{"formula": "SnTeSeO8", "sg": "P3m1, no. 156", "xc": "HSE06@PBE", "theoretical band gap [eV]": 2.69}
{"formula": "Sn2GeSiO8", "sg": "P3, no. 143", "xc": "DFT-LDA", "theoretical band gap [eV]": 2.66}
{"formula": "ScAsSe2Te", "case": "sheet", "xc": "DFT (r2SCAN)", "theoretical band gap [eV]": 1.36}
{"formula": "BaPbZrHfO6", "sg": "Pmm2, no. 25", "xc": "DFT (PBE)", "theoretical band gap [eV]": 3.40}
{"formula": "BiPS4", "sg": "Cmcm, no. 63", "xc": "PBE0@PBE", "theoretical band gap [eV]": 2.76}
{"formula": "HfZr2SnO8", "sg": "Pmm2", "xc": "DFT (PBEsol)", "theoretical band gap [eV]": 2.57}
{"formula": "SnGe2SiO8", "sg": "Cmmm, no. 65", "xc": "DFT-LDA", "theoretical band gap [eV]": 1.71}
{"formula": "RuSbAs", "sg": "Pmn2_1, no. 31", "case": "+2% equibiaxial strain in (010)", "xc": "mBJ", "remark": "doubtful: the k-points may have missed a band edge, or a crossing of bands", "theoretical band gap [eV]": 0.16}